Simulation summary

Calculations on Pt₃PdSiGe₃ (Pm) with r2SCAN meta-GGA yield a density of states within about 0.2 eV of the Fermi energy of 0.230 states/eV per atom.

With DFT-LDA, we obtain for C11b NbSi₂ (I4/mmm) a density of states within about 0.2 eV of the Fermi energy of 0.314 states/eV per atom and a ⟨v_F⟩ of 6.781 10⁵ m/s.

Calculations on AlCo (R3̄m) with DFT (PBEsol) yield a density of states within about 0.2 eV of the Fermi energy of 0.790 states/eV per atom, a ⟨v_F⟩ of 2.702 10⁵ m/s, a spin polarization near the Fermi level of -44.70 % and a largest atomic spin magnetic moment of 1.521 Bohr magnetons.

With DFT (PBE), we obtain for Cd₂SSe (P4/mmm) (at 8 GPa) a density of states within about 0.2 eV of the Fermi energy of 0.077 states/eV per atom.

Calculations on IrTiO₄ (Cmmm) (under uniaxial strain of -2% in the [001] direction) with DFT-LDA yield a density of states within about 0.2 eV of the Fermi energy of 0.367 states/eV per atom.

With DFT (PBEsol), we obtain for TcO₂ (P4₂/mnm) a density of states within about 0.2 eV of the Fermi energy of 0.605 states/eV per atom.

With DFT-LDA, we obtain for WNb (Pm3̄m) a density of states within about 0.2 eV of the Fermi energy of 0.543 states/eV per atom and a ⟨v_F⟩ of 8.839 10⁵ m/s.

With DFT (PBE), we obtain for ZrGe (Fm3̄m) a density of states within about 0.2 eV of the Fermi energy of 0.257 states/eV per atom, a ⟨v_F⟩ of 4.577 10⁵ m/s, a G_H of 46.41 GPa, an E_VRH of 122.1 GPa, an elastic stiffness c11 of 260.0 GPa and an elastic stiffness c12 of 35.57 GPa.

Calculations on gupeiite (Fe₃Si) with DFT (PBEsol) yield a density of states within about 0.2 eV of the Fermi energy of 0.796 states/eV per atom, a ⟨v_F⟩ of 2.440 10⁵ m/s, a spin polarization near the Fermi level of -5.09 % and a largest atomic spin magnetic moment of 2.526 Bohr magnetons. When it is measured, the ordered moment is 2.2 μB (DO3, for Fe, Fe [B] site, 8 Fe neighbours).

Calculations on ZrSeN2S (I-4m2) with DFT (PBEsol) yield a density of states within about 0.2 eV of the Fermi energy of 0.530 states/eV per atom.

Calculations on CsCl-type LiPd (+1% isotropic strain within the (001) plane) with r2SCAN meta-GGA yield a density of states within about 0.2 eV of the Fermi energy of 0.294 states/eV per atom, a ⟨v_F⟩ of 8.336 10⁵ m/s, a total energy per atom referenced to zero strain of 0.692 meV per atom and an average in-plane stress (σ_xx + σ_yy)/2 (tensile > 0) of 0.935 GPa.

Calculations on NbHf₃N₄ (C2/m) (-2.4% isotropic strain within the (010) plane) with DFT (PBEsol) yield a density of states within about 0.2 eV of the Fermi energy of 0.322 states/eV per atom and an average in-plane stress (σ_xx + σ_yy)/2 (tensile > 0) of -14.96 GPa.